First-principles data

Compound & Space group & System & Method & Substitution energy E$_{sub}$ [eV] \\
\hline
CdIn2O4 & I41/amd & Mg substituting for Cd, 1 in 4 & r²SCAN & -2.94 \\
CdAs2 & I4122 & Ni substituting for Cd, 1 in 8 & PBEsol & 1.18 \\